crystal; symmetry; theory; average self-force constant of Lu [N/m]; average self-force constant of Ru [N/m]; average self-force constant of O [N/m]
RuLu3O7; Amm2, orthorhombic; DFT-r2SCAN; 208; 601; 201